Simulation summary

formula	symmetry	method	result
Ti3Pd2Zn2	R-3m	r²SCAN	mean Bader charge on titanium atoms 1.08 e; mean Bader charge on palladium atoms -1.32 e; mean Bader charge on zinc atoms -0.29 e
silver aluminate	No. 194	r2SCAN shifted to the HSE06 gap	direct optical absorption onset E_onset at 1 μm⁻¹ 4.39 eV; computed excess of the optical onset over the energy gap 1.54 eV; direct optical absorption onset E_onset at 10 μm⁻¹ 4.46 eV; α_direct at λ = 589 nm 0.00 per μm; theoretical maximum power conversion efficiency of a 0.5 μm thick solar cell from direct absorption 0.0 %
Cr₂Te₂BrCl	No. 25	r2SCAN+rVV10	Cr-projected spin moment magnitude from a calculation with spin-orbit coupling 3.03 μB; Te-projected spin moment magnitude from a calculation with spin-orbit coupling 0.20 μB; net spin magnetic moment including spin–orbit interaction 6.18 μB per formula unit
La₃Ir₂Sn₇	No. 65	r²SCAN	real permittivity ε′ at 633 nm 3.2; ε2 at 633 nm 24
Y₂NiPdAl₄	No. 38	r²SCAN	ΔEf -0.75 eV atom⁻¹
GdRuB₂	No. 62	r²SCAN	B–B nearest-neighbor distance 1.75 angstrom; first-neighbor distance r(Ru–B) 2.24 angstrom; first-neighbor distance r(Gd–B) 2.66 angstrom
dicobalt nitride	No. 162	r²SCAN	electronic density of states at the Fermi level N(EF) 0.90 per eV per atom
ordered Sc₂Se₀.₅S₂.₅	No. 12	GW (G₀W₀@r2SCAN)	computed Eg 1.51 eV
YIn(AsO₄)₂	No. 119	HSE06	computed smallest direct gap 4.50 eV; computed band-gap energy (incl. SOC) 4.50 eV
KNaGdNbO₅	No. 129	r²SCAN	occupation n_4d per Nb atom 2.6; band center ε_4d − E_VBM of occupied Nb states -3.81 eV; occupation n_2p per O atom 4.9; band center ε_2p − E_VBM of occupied O states -2.37 eV
ordered Hf₀.₅Ti₀.₅As	No. 186	r²SCAN	K0 129 GPa
Y₄Mg₃Cu	No. 123	r²SCAN	product of resistivity and electron mean free path along the least favourable axis 21.8 ×10⁻¹⁶ Ω m²